First-principles data

a-Y2O3, reaction Y-O + HF → Y-F + H-O of one molecule with one Y-O bond, at one 3.91 Å bond picked for a low transition state, with the attacked Y bonded to 5 O, and the leaving O to 3 Y at angles of 81°, 89° and 136° to the bond, before the molecule comes
functional: r2SCAN+rVV10
remark: a learned potential made the glass
Bader atomic charge Q of the attacked yttrium centre: 2.15 e
Bader charge on the leaving O atom: -1.44 e

a-Y2Si2O7, reaction Y-O + H2O → Y-OH + H-O of one molecule with one Y-O bond, at one 2.31 Å bond picked as typical, with the attacked Y bonded to 7 O, and the leaving O to 1 Si and 2 Y at angles of 87° and 127° to the bond, before the molecule comes
functional: r2SCAN+rVV10
remark: a learned potential made the glass
Bader atomic charge Q of the attacked yttrium centre: 2.24 e
Bader charge on the leaving O atom: -1.56 e